Calculated properties

1. aqueous-phase TS2 for Si-O bond dissociation of the organosilicate low-k dielectric cluster Si(CH3)(OH)2-OSiH3 by OH⁻, 2 further explicit waters, etchant at 1 mol/L, associative path; at this point: Si-O breaks: B3LYP-D4/C-PCM Si–O_LG distance (LG: leaving group) 2.216 Å, abs(ν_imag) 154 cm-1
2. first transition state in the aqueous cleavage of the Si-O bond of Si(CH3)(OH)2-OH (a cluster model of a low-k organosilicate) by water, 3 further explicit waters, in pure water, associative path; at this point: Si-O forms and 2 H transfers: B3LYP-D4/C-PCM Si–O_LG distance (LG: leaving group) 1.724 Å, abs(ν_imag) 716 cm-1, silicon–oxygen separation along the forming bond 1.856 Å, angle between the forming bond and the leaving-group bond 88 degrees
3. fourth transition state for breaking the Si-O bond of SiF3-OSi(OH)3 by HF in water, with SiF3-OSi(OH)3 as a cluster model of SiO2, 4 further explicit waters, etchant at 1 mol/L, associative path; at this point: Si-O breaks: B3LYP-D4/C-PCM Si–O_LG distance (LG: leaving group) 3.071 Å, abs(ν_imag) 44 cm-1
4. TS2 for cleavage of the Si–O bond of the SiO2 model cluster Si(OH)3-OSi(OH)3 by HF in water, 6 further explicit waters, etchant at 1 mol/L, associative path; at this point: H transfer: B3LYP-D4/C-PCM Si–O_LG distance (LG: leaving group) 1.864 Å, abs(ν_imag) 545 cm-1